First-principles data

Zr₄VC₄ (space group I4/m); r2SCAN; magnetic moment: 0.12 μB/atom
Ta₃NiO₈ (space group Cm); LDA; magnetic moment: 0.15 μB/atom
MnCoZn₄ (space group Immm), at the lattice parameters of MnRuZn₄; r2SCAN; magnetic moment: 0.85 μB/atom
HfZrIr₂Co₂In₂ (space group P4̄m2), -2.4% (001) biaxial strain; LDA; magnetic moment: 0.00 μB/atom